Simulation summary

Crystal  Symmetry  Case  Functional  Remark  Result
P42/nmc tetragonal Hf₀.₅Zr₀.₅O₂:(Sc,Cl), Sc on 6.25% of cation sites, Cl on 3.12% of anion sites  -  stress-free, Hf₁₅Zr₁₅Sc₂O₆₂Cl₂ SQS supercell, one configuration  r2SCAN+rVV10  not checked against measurements; the tetragonal cell is distorted, and is tetragonal only on average  smallest pseudocubic lattice constant 5.111 Å; intermediate pseudocubic lattice constant 5.127 Å; longest pseudocubic lattice parameter 5.227 Å
an O vacancy with added 2 F near the interface of amorphous Al2O3 on amorphous SiO2  -  1.7 Å into the amorphous SiO2 from interface 1  HSE  one site in one model; its depth differs with its charge  net spin magnetic moment in charge state +2 0.00 μ_B
dissociation of SiHCl₃* into SiCl₃* and H* on the Si-terminated C54 TiSi₂(111) surface precovered with 8.8 Br atoms/nm²  -  supercell area of 1.36 nm²  harmonic transition-state theory on optB88-vdW//rev-vdW-DF2  the same calculation in rev-vdW-DF2 missed its lab check on clean surfaces' barriers; the surface itself rearranges; the layer has a lower arrangement that the search missed; the search may have missed a lower arrangement of the layer; may include a further rebuilding of the surface; the layer is metastable; may be too fast, as any rise to the separated fragments isn't counted  log10(kf/s⁻¹) at 200 °C -3.9; log10(kf/s⁻¹) at 300 °C -0.9; log10(kf/s⁻¹) at 400 °C 1.2
diamond cubic Si  Fd-3m  Au on Si's site next to Bi on Si's site, charge +1, spin 3/2, about C3v symmetry, nucleus: Au with 3 Si at 2.41 Å and 1 Bi at 2.75 Å, part of the defect and with the most spin  DD-PBE0 on HSE06 geometries  transition-metal guests' couplings missed their lab check; the ground state is unsure; the orbital term is left out, and may be large  ¹⁹⁷Au isotropic hyperfine coupling constant 16.9 MHz; gold-197 anisotropic hf parameter b (A∥ = a + 2b) -4.22 MHz
amorphous In-Ga-Zn oxide (In:Ga:Zn = 4:1:1)  -  In atom (with a share of the trapped electrons; neighbours O at 2.08, 2.10, 2.12 and 2.22 Å; nearest metal In at 2.99 Å; 1.99 Å from the defect) at an O vacancy with one H 2.5 Å away (charge -1; as H on metal; the missing O was bonded to 4 In; the metals nearest to the vacant site are In at 1.9 Å, In at 2.0 Å, In at 2.0 Å, In at 2.4 Å and In at 3.7 Å)  r²SCAN  not checked against measurements; a learned potential made the glass; the structure isn't a minimum in HSE06; it may ionize in a larger cell; metals trap two of the electrons, and in HSE06 such forms are almost never as stable as charge +1; includes a lasting rearrangement of the glass; without the cell's charged background, about 0.2 eV higher per unit of positive charge; with the core hole its sign may differ  In 1s BE shift (initial state only) vs. mean In BE of the defect-free film 0.20 eV; initial-state In 1s core-level binding energy shift relative to the same atom in the defect-free structure 0.34 eV
corundum (Al₂O₃)  -  Zn-on-Al substitution complexed with a Zn-on-Al substitution, charge +1, spin 3/2, about C1 symmetry, nucleus: O with 2 Al at 1.87 to 1.95 Å and 2 Zn at 1.99 to 2.05 Å, with the most spin  HSE  the ground state is unsure  ¹⁷O A_iso -6.20 MHz; anisotropic ¹⁷O hyperfine coupling constant b (A∥ = a + 2b) -23.3 MHz; nuclear quadrupole coupling constant of ¹⁷O -9.26 MHz; nuclear quadrupole coupling asymmetry η 0.40; Voronoi spin population of the atom 0.436 electrons; site-projected net spin of s character (PAW sphere) 0.006 electrons
monoclinic HfO₂  P2₁/c  Cu interstitial complexed with an Y-on-Hf substitution, charge +1, spin 1/2, about C1 symmetry, nucleus: Cu with 4 O at 1.90 to 1.92 Å and 2 Hf at 2.55 Å, part of the defect and with the most spin  DD-PBE0 on HSE06 geometries  not checked against measurements  ⁶³Cu NQCC (eQV_zz/h) 13.9 MHz
CH₃NC(CH₃)NCH₂ on Ru(101̄5) with 3.0 preadsorbed O atoms per nm²  -  supercell area of 1.35 nm²  rev-vdW-DF2  -  shortest interfacial C–Ru bond, adsorbate C to surface Ru 2.13 Å; shortest interfacial N–Ru bond, adsorbate N to surface Ru 2.03 Å; maximum C-N bond length within the adsorbate 1.47 Å; C–C bond length in the adsorbate 1.52 Å
(101) surface of α-cristobalite SiO₂ with a single-silanol density of 4.9 nm⁻²  -  Al atom (in C2H6AlO; bonded to O and C, and to 2 O of the surface) of the adsorbed product of the step O-AlMe2* + N2O → O-AlMe(OMe)* + N2 (earlier: AlMe3 monomer binds at O-H and loses Me as CH4), 0.61 nm⁻² coverage  r2SCAN ΔSCF on r2SCAN+rVV10 geometries  its lab check passed, but had no case like this; its calibration, in a metal, may not carry over; the product may have lower forms  Al 2p3/2 core ionization energy (relative to the vacuum level of the surface with no adsorbate, calibrated using one experimental peak) 79.55 eV
the transition state of the gas-phase protolysis MoO2(acac)2 + H2O2 → MoO2(acac)(OOH) + Hacac  -  singlet path; Hacac: acetylacetone (enol), acac: acetylacetonate  ωB97X-D3(BJ)  -  imaginary frequency ν‡ (absolute value) 440 1/cm; sum of Hirshfeld charges on the atoms of the first reactant 0.01 e
rutile (TiO₂)  -  Hg-on-Ti substitution, μ_tot(q = +1) = 1 μB, μ_tot(q = 0) = 0 μB  HISS  one charge is never the lowest (negative U); depends on the cell's size; such values missed their lab check  vertical emission energy for radiative capture of an electron by the defect in charge state +1 1.79 eV; E_abs for electron photoemission to the conduction band from q = 0 (vertical) 3.86 eV
amorphous Ga-Zn oxide (Ga:Zn = 1:1)  -  Ga atom (bonded to 4 O; 3.65 Å from the defect) at an O vacancy holding one H (charge +1; as H on metal; the missing O was bonded to 2 Ga and 1 Zn; nearest metals Ga at 1.8 Å, Zn at 2.0 Å, Ga at 3.1 Å, Ga at 3.5 Å and Zn at 3.6 Å)  r²SCAN  such values missed their lab check; a learned potential made the glass  C_Q(⁷¹Ga) -9.2 MHz; asymmetry parameter of the nuclear quadrupole interaction 0.23
AlAs  -  H interstitial complexed with a C-on-As substitution, charge 0, atom: C with 1 H at 1.13 Å and 3 Al at 2.02 Å, part of the defect  HSE06 ΔSCF on r2SCAN geometries  such values missed their lab check; one k-point can split like atoms by about 0.3 eV  C 1s core-level binding energy shift relative to substitutional C on the As site in charge state -1 0.67 eV
zinc-blende CdTe  F-43m  Re on Cd's site, net spin 4 μB at charge +1 and 5 μB at charge 0, in a metastable form at charge +1  HSE  from an extrapolated curve; such barriers missed their lab check, and real ones can be far lower  classical thermal barrier for electron capture from the 1D configuration-coordinate model, starting charge state +1 0.23 eV; hole capture barrier Eb (classical, CCD, initial charge state q = 0) 0.11 eV
a-InGaZnO₄ (cooling rate 270 K/ps)  -  O atom (bonded to 1 Ga and 3 Zn; 3.63 Å from the defect) at an O vacancy with one H 4.0 Å away (charge -1; as H on metal; the missing O was bonded to 2 In and 1 Ga; the metals nearest to the vacant site are Zn at 1.7 Å, In at 2.0 Å, In at 2.5 Å, Zn at 3.0 Å and Ga at 3.5 Å)  r²SCAN  such values missed their lab check; a learned potential made the glass; it may ionize in a larger cell; metals trap two of the electrons, and in HSE06 such forms are almost never as stable as charge +1  electric quadrupole coupling constant C_Q of the O-17 nucleus -2.84 MHz; asymmetry parameter of the nuclear quadrupole interaction 0.73
RuCl₄* → RuCl₃* + Cl* reaction on N(CH₃)₂-precovered (4.1 N(CH₃)₂/nm²) RuSi(110) of CsCl type with Ru/Si termination  -  supercell area of 0.97 nm²  harmonic transition-state theory on rev-vdW-DF2  this method missed its lab check on clean surfaces' barriers; the surface itself rearranges; the layer rearranges into a higher form than its reference, and a lower one may exist; an adsorbed state may be short-lived; the saddle has no imaginary mode on a rigid slab; may be too fast, as any rise to the separated fragments isn't counted  log10(kf/s⁻¹) at 200 °C 8.6; log10(kf/s⁻¹) at 300 °C 9.4; log10(kf/s⁻¹) at 400 °C 10.0
cubic Rh  Fm3̄m  Rh-site P impurity at the edge dislocation (b = 1/2⟨110⟩), dislocation with b = 1/2⟨110⟩ lying along ⟨112⟩ in the (111) slip plane, defect–image distance 9.3 Å along the line  r2SCAN on PBEsol geometries  this method missed its lab check in other metals  defect–dislocation binding energy, positive for attraction 0.98 eV
aqueous H₂O₂ oxidation of Si–H in Si(SiH₃)₂(OH)-H with HCl present, a cluster model of Si  -  3 additional explicit water molecules, 1 M preassociated etchant, stepwise oxidation  ωB97M-V/C-PCM//B3LYP-D4  this method missed its lab check  ΔGPC relative to isolated reactants (T = 25 °C) -429.6 kJ/mol
aniline adsorbed on Ge(100)-(2×1), with one SH and one H on each dimer, and every SH on the same side of the row  -  molecularly adsorbed at 0.78 per nm²  rev-vdW-DF2//r2SCAN+rVV10  not checked against measurements  E_ads (negative for stable adsorption) -0.60 eV
amorphous Ga-Zn oxide (Ga:Zn = 2:1)  -  Ga atom (neighbours O at 1.82, 1.83 and 1.94 Å; H at 1.60 Å; nearest metal Zn at 2.79 Å; 1.6 Å from the defect) at an O vacancy holding two H (charge 0; as two H on metals; the missing O was bonded to 2 Ga and 2 Zn; nearest metals Ga at 2.2 Å, Ga at 2.4 Å, Zn at 2.5 Å, Zn at 2.6 Å and Ga at 3.6 Å)  HSE06 on r2SCAN geometries  such values missed their lab check; a learned potential made the glass  C_Q(⁷¹Ga) 26.8 MHz; asymmetry parameter of the nuclear quadrupole interaction 0.47
[SiO₂(OH)₂]²⁻(aq) + C₉H₇NO(aq) ⇌ [SiO₂(C₉H₆NO)(OH)]²⁻(aq) + H₂O  -  ligand, in any protonation state: 8-hydroxyquinolinate  ωB97M-V/SMD//B3LYP-D4 with 12 explicit outer waters plus a DLPNO-CCSD(T) correction found without them  not checked against measurements, and ωB97M-V/SMD's mean absolute error on binding constants is 2.5 log units  log10 equilibrium constant (25 °C) 2.4
hydroxylated m-ZrO₂(1̄11) at a bridging OH coverage of 4.5 nm⁻²  -  C atom (bonded to 3 H and C; C-C 1.52 Å) of intact adsorbed GaEt3, 0.75 nm⁻² coverage  r2SCAN+rVV10  a bond of the surface opens  min. C-H bond distance 1.09 Å; d_max(C–H) 1.10 Å; z coordinate relative to the highest non-hydrogen atom of the slab without adsorbate 2.0 Å
subsurface N (interstitial) at stepped Ir(211)  -  weakest-bound N at 5.5 atoms/nm² (4/cell), most stable site at 2.15–4.3 Å depth, others still adsorbed  rev-vdW-DF2  -  maximum displacement of a substrate atom due to all N atoms in the supercell 0.43 Å; N-induced host strain energy (supercell total for all N atoms) 3.02 eV
HfZrO4  Pc  S on O's site, on the O site with 2 Hf + 1 Zr neighbours at a mean 2.11 Å, net spin 0 μB at charge +2 and 1 μB at charge +1, in a metastable form at charge +1  HISS + one-dimensional multiphonon theory with HSE06 coupling  a lower electronic state was found; one charge is never the lowest (negative U); the carrier changes its orbital on the way; one vibration describes it poorly; the host also self-traps holes; such values missed their lab check badly, and real capture can be far faster  direct MPE hole capture cross section at 300 K (initial charge +1) 1e-16 cm²
cubic Cu  Fm3̄m  suspended (111)-oriented film, 3.1 nm in thickness,, 15 layers of atoms, upper face decorated with ordered oxygen adatoms (9 nm⁻²), J ∥ [101̄], T = 300 K  PBEsol on rescaled r2SCAN geometries  not checked against measurements; functionals differ widely on its moments  conductance per unit width in the ballistic limit (Fermi energy shifted by -0.2 eV) 33.2 G₀/nm; conductance per unit width in the ballistic limit (Fermi energy shifted by -0.1 eV) 33.5 G₀/nm; conductance per unit width in the ballistic limit (Fermi energy shifted by +0.1 eV) 33.7 G₀/nm; conductance per unit width in the ballistic limit (Fermi energy shifted by +0.2 eV) 33.1 G₀/nm
hexagonal Ti₃SiC₂  P6₃/mmc  Cd-on-C substitution  r²SCAN  -  Bader charge on Cd -0.65 e; local magnetic moment on Cd 0 μ_B; Ω_rel 19.0 Å^3; nearest Cd–Ti separation 2.41 Å; nearest Cd–C separation 3.09 Å
otherwise H-passivated 4H-SiC (112̄0) surface  -  reaction SiH2(g) + CH3* → CH2(SiH3)* (insertion in a surface bond) at a surface Si atom, with H bound to one C next to the site, in a cell of 1.07 nm²  transition-state theory on HSE06-D3(BJ)//r2SCAN+rVV10 with a ωB97M-V cluster correction  not checked against measurements  log10 of the number of barrier crossings per second per free site from the gas at 1 Torr and 1100 °C 0.6; log10 of the number of barrier crossings per second per free site from the gas at 1 Torr and 1350 °C 1.1; log10 of the number of barrier crossings per second per free site from the gas at 1 Torr and 1600 °C 1.5
amorphous gallium zinc oxide with an atomic Ga:Zn ratio of 1:5  -  O atom (bonded to 1 Ga and 2 Zn; 3.76 Å from the defect) at an O vacancy holding one H (charge +1; as H on metal; the missing O was bonded to 1 Ga and 3 Zn; nearest metals Zn at 1.9 Å, Ga at 2.0 Å, Zn at 2.0 Å, Zn at 2.4 Å and Zn at 3.1 Å)  HSE06 on r2SCAN geometries  such values missed their lab check; a learned potential made the glass  electric quadrupole coupling constant C_Q of the O-17 nucleus 5.42 MHz
interstitial-type H defect near the boundary of non-crystalline La₂O₃ on non-crystalline SiO₂  -  4.0 Å from interface 1 inside amorphous La₂O₃, coordinated by 1 La + 1 O in the +1 charge state and by 3 La in the -1 state, Fermi level at the a-La₂O₃ valence-band maximum, isolated H₂ molecule as reference  HSE  one site in one model; the H stays a proton, with its electrons on the stack's own atoms; a charge may be bound only by the small cell; not checked against measurements  formation energy, charge state 0 0.77 eV
trigonal Ta₂N  P3̄1m  vacancy-mediated Mg diffusion, Ta-site substitutional–vacancy pair, vacancy also on the Ta site  r²SCAN  not checked against measurements  Eb(solute–vacancy), with Eb > 0 for attraction 0.00 eV
amorphous InGaZnO_x (In/Ga/Zn molar ratio 1/1/2)  -  In atom (with a share of the trapped electrons; neighbours O at 2.10, 2.20 and 2.21 Å; nearest metal In at 2.86 Å; 1.7 Å from the defect) at an O vacancy with one H 3.1 Å away (charge -1; as H on metal; the missing O was bonded to 1 In, 1 Ga and 2 Zn; the metals nearest to the vacant site are In at 1.7 Å, In at 2.1 Å, Zn at 2.2 Å, Ga at 2.7 Å and Zn at 3.2 Å)  r²SCAN  such values missed their lab check, which had only other elements; a learned potential made the glass; metals trap two of the electrons, and in HSE06 such forms are almost never as stable as charge +1; includes a lasting rearrangement of the glass  ¹¹⁵In quadrupolar coupling constant C_Q -255 MHz; asymmetry parameter of the nuclear quadrupole interaction 0.41
amorphous GeO₂ network  -  one HF molecule, at the bottleneck of one simulation cell, centered 1.33 Å from the nearest atom of the unperturbed glass, shortest guest–host contact H···O 1.31 Å  PBE0-D3(BJ) on r2SCAN+rVV10 geometries  not checked against measurements; a learned potential made the glass; the gas reacts beyond the saddle; one of the path's saddles is unconfirmed, so the barrier may be too low  gas permeation barrier, taken as the maximum insertion energy along the easiest path through the glass with respect to the free gas 0.36 eV; Ea for diffusion (highest transition state on the easiest route through the glass vs. the most stable site) 0.86 eV